Calculated properties

[r²SCAN, with a core hole] copper manganese oxide (Cu₆Mn₉O₂₀) [Cm, #8]: mean E_B(O 1s) with the core hole included = 529.67 eV, maximum O 1s BE difference between sites = 0.65 eV
[r²SCAN, with a core hole] ahrensite (Fe₂SiO₄): mean E_B(O 1s) with the core hole included = 531.36 eV, maximum O 1s BE difference between sites = 0.21 eV
[r²SCAN, with a core hole] tin niobium oxide (SnNbO₄) [Cm, #8]: mean E_B(O 1s) with the core hole included = 529.48 eV, maximum O 1s BE difference between sites = 0.89 eV